Simulation summary

Ca2La4Pd3Pt3 (space group I4/mmm, No. 139); r²SCAN+SOC (remark: doubtful: it includes the strain energy of another functional's geometry); energy of mixing from CaLa2Pd3 and CaLa2Pt3 in the P4/mmm structure -13.90 meV/atom
TaRhCu2 (space group I4/mmm, No. 139); SCAN; density of states within about 0.2 eV of the Fermi level 0.535 states/eV per atom; mean Fermi velocity 4.159 10⁵ m/s